perovskite BaTiO3 with 5 Sn for Ti in 8 formula units (one quasi-random cell, stress-free) was studied in HSE06 on r²SCAN+rVV10 geometries (remark: not checked against measurements), where its energy relative to 0.375 perovskite BaTiO3 + 0.625 perovskite BaSnO3 equals -0.3 meV per formula unit.